Compound  Space group  Case  Functional  Remark  Result
FeCo$_{6}$NiPd  Cm  -  MACE-MPA-0 (machine-learned potential)  -  speed of sound (shear waves, polycrystal) 3.109 km/s; θ$_{D}$ from elastic constants 455.0 K
AuAg$_{2}$In  I4/mmm  -  PBEsol  -  density of states within about 0.4 eV of the Fermi energy 0.291 states/eV per atom
Hf$_{2}$TaAlC$_{3}$  R3m  neutral point defect Vac$_\text{Hf}$ (site 2 of 2), 28-atom supercell, elemental reference states  WC  doubtful: it includes the strain energy of another functional's geometry  formation energy E$_{f}$ 7.9 eV
AlB$_{3}$P$_{2}$As$_{2}$  P3m1  (11$\bar{2}$0)-oriented surface, 8.4 Å thick film  v2-sregTM  -  CBM depth below vacuum 4.5 eV
Mg$_{4}$Ir$_{2}$GeSi  P$\bar{6}$m2  point defect Ga$_\text{Ge}$, sublattice concentration 1/4  MACE-MPA-0 (machine-learned potential)  -  substitutional energy -0.2 eV
SrCaAuO$_{2}$Cl  P2/m  -  SevenNet-l3i5 (machine-learned potential)  -  VRH shear modulus G 17.91 GPa; aggregate Young's modulus Y (VRH) 48.50 GPa; Γ-point frequency of the computational cell's topmost phonon branch 524.1 cm^-1; mixing energy relative to Ca$_{2}$AuO$_{2}$Cl and Sr$_{2}$AuO$_{2}$Cl in the R$\bar{3}$m structure 8.238 meV atom⁻¹; Hill-averaged Poisson ratio 0.354; polycrystalline P-wave velocity 3.923 km/s
Pb$_{3}$Se$_{2}$Br$_{2}$  P$\bar{1}$  -  LDA  -  harmonic mean of the directional hole effective masses 0.401 m0
La$_{2}$IrPd  P4/mmm  (110)-oriented surface, 7.6 Å thick film  HSE06  -  density of states within about 0.2 eV of the Fermi energy 0.487 states/eV per atom
Hf$_{3}$Sb  I$\bar{4}$  (110)-oriented surface, 15.7 Å thick film  HSE06  -  calculated bandgap 0.0 eV
Ta$_{7}$W  P$\bar{4}$m2  -  WC  doubtful: it includes the strain energy of another functional's geometry  ΔH$_{mix}$ from the Pm$\bar{3}$n end members W and Ta 6.577 meV atom⁻¹
Ti$_{2}$CoIr$_{3}$  Pmn2$_{1}$  -  MACE-MPA-0 (machine-learned potential)  -  ΔH$_{f}$ -0.6 eV per atom
Cd2HgO3  R-3m  (11-20) surface, 6.8 Å film  HSE06  -  calculated lowest direct band-gap energy E$_{dir}$ 1.880 eV